Computed values

r²SCAN run on a-InGaZnO₄ obtained at a quenching rate of 3 K ps⁻¹, O atom (bonded to 1 In, 1 Ga and 2 Zn; to 1 In, 1 Ga and 1 Zn without the defect; 3.11 Å from the defect) at an O vacancy holding two H (charge 0; as two H on metals; the missing O was bonded to 1 In, 1 Ga and 1 Zn; nearest metals Zn at 2.1 Å, In at 2.1 Å, Zn at 2.7 Å, Ga at 3.0 Å and Ga at 3.1 Å) (remark: such values missed their lab check; a learned potential made the glass) finished: quadrupole coupling C_Q of ¹⁷O = 4.10 MHz, field-gradient asymmetry η = 0.47